| crystal | space group | method | theoretical VBM–CBM gap [eV] | experiment |
|---|---|---|---|---|
| Tl2Pt | I4/mcm | r2SCAN | 0.00 | band gap = 0 eV (C16, a metal, no gap) |
| YSrF5 | C2/c | evGW0 | 12.10 | - |